Calculated properties

regular O atom near the interface of SiO2 on 4H-SiC(1-100), 2.0 Å into the amorphous SiO2 from interface 1, total charge +1, reaction: among the atoms of H in a bond of the channel, a step that breaks C-H and forms O-H
functional: r²SCAN + harmonic transition-state theory
remark: one path at one site in one model; a more direct path may be much lower; only H's modes are counted; no tunnelling; not checked against measurements
forward H/D kinetic isotope effect at 125 °C: 3.1
forward H/D kinetic isotope effect at 400 °C: 2.1

an O vacancy near the interface of Al2O3 on Al0.25Ga0.75N(0001), 4.7 Å into the amorphous Al2O3 from interface 2, the N face, (000-1), of Al0.25Ga0.75N against Al2O3, total charge +1, reaction: H in the O vacancy → the vacancy + H on a nearby anion
functional: r²SCAN + harmonic transition-state theory
remark: one path at one site in one model; only H's modes are counted; no tunnelling; not checked against measurements
forward H/D kinetic isotope effect at 125 °C: 1.4
forward H/D kinetic isotope effect at 400 °C: 1.4
deuterium kinetic isotope effect (k$_H$/k$_D$) for the backward reaction at 125 °C: 3.8
deuterium kinetic isotope effect (k$_H$/k$_D$) for the backward reaction at 400 °C: 2.3

Si DB backed by three Si atoms near the Si(001)/HfSiO$_4$ interface, 0.6 Å into the Si from interface 1, the upper (001) face of Si against HfSiO4, total charge +1, reaction: Si-H + H on an anion → bare Si + H2
functional: r²SCAN + harmonic transition-state theory
remark: one path at one site in one model; the H2 is bound to the site; the reactants have a lower arrangement; only H's modes are counted, with one too many at the saddle; no tunnelling; the same calculation in HSE06 missed its lab check
forward H/D kinetic isotope effect at 125 °C: 2.1
forward H/D kinetic isotope effect at 400 °C: 1.4

regular Si-O bond near the interface of SiO$_2$ on Si$_{0.75}$Ge$_{0.25}$(001) strained to Si, 0.8 Å into the amorphous SiO2 from interface 1, total charge 0, reaction: among the atoms of Si-O + HCl, a step that breaks Cl-H and forms Si-Cl and O-H
functional: r²SCAN + harmonic transition-state theory
remark: one path at one site in one model; a more direct path may be much lower; only H's modes are counted, with one too many at the saddle; no tunnelling; not checked against measurements
forward H/D kinetic isotope effect at 125 °C: 0.5
forward H/D kinetic isotope effect at 400 °C: 0.7

As dangling-bond defect (two As–Ga back bonds, one As–Al) in the interfacial region of Al$_2$O$_3$ on As-terminated GaAs(001), 1.0 Å into the GaAs from interface 2, the lower As-terminated (001) face of GaAs against Al2O3, total charge +1, reaction: among the atoms of As-H, a step that breaks As-H and forms As-H and As-As
functional: r²SCAN + harmonic transition-state theory
remark: one path at one site in one model; a more direct path may be much lower; only H's modes are counted; no tunnelling; not checked against measurements
forward H/D kinetic isotope effect at 125 °C: 1.9
forward H/D kinetic isotope effect at 400 °C: 1.6
deuterium kinetic isotope effect (k$_H$/k$_D$) for the backward reaction at 125 °C: 2.8
deuterium kinetic isotope effect (k$_H$/k$_D$) for the backward reaction at 400 °C: 1.9